PBEsol+DMFT run on Mn4GeC2As (space group P-6m2, hexagonal) finished: highest long-lived on-site d-electron moment in the paramagnetic (PM) phase = 1.525 μB, largest instantaneous d-shell magnetic moment = 2.386 μB, m*/m_band = 3.673
DD-RSH-CAM run on β-plumbous oxide (space group Pbcm, orthorhombic), [010] axis strained uniaxially by +2% finished: absorption edge at α = 10 μm⁻¹ = 3.853 eV, reflectance at 589 nm = 18.14 %, real refractive index (589 nm) = 2.484, extinction coefficient at 589 nm = 0.000, real refractive index (193 nm) = 2.006, extinction coefficient at 193 nm = 1.721; vs expt.: unstrained PbO (massicot, Pbcm): refractive index = 2.51 (at 589 nm)
r2SCAN run on Ca2IrAlO6 (space group C2/m) finished: formation energy per atom = -2.49 eV atom⁻¹
SCAN run on Hf5ZrS3 (space group R3, rhombohedral) finished: calculated bandgap = 0.00 eV